DFT results

PET-OMAD-S+D3(BJ) (machine-learned potential) gives monoclinic SbTaCl8 (space group P2) a lowest optical phonon frequency at Γ (imaginary shown as negative) of 22.32 cm-1.

PBE gives Al3PAsSb (space group P3m1) a Debye temperature from elastic wave velocities of 370.8 K.

r2SCAN predicts that monoclinic In2B3N3Sb2 (space group Cm) (at 5 GPa) has an electronic density of states near the Fermi level (within about 0.2 eV) of 0.162 states/eV per atom.

PBEsol gives cubic Rb2AgMnF6 (space group Fm-3m) a volume of 15.7 Å³ per atom.